First-principles data

Ca2PdRh (space group #225), on the lattice of Ca2PdAu | GGA-PBEsol (remark: doubtful) | ⟨v_F⟩ 6.536 10⁵ m/s
SrGe2Se3 (space group #164) | GGA-PBEsol (remark: without LO-TO splitting) | top zone-centre optical mode 191 cm⁻¹
Ba4PbO5 (space group #79), +3% biaxial strain in the (001) plane | evGW0@r2SCAN | computed E_g (direct) 3.685 eV
BaZnSi (space group #194) | HSE | wavenumber of the lowest-lying optical phonon at the Brillouin zone centre (negative if imaginary) 66.88 cm⁻¹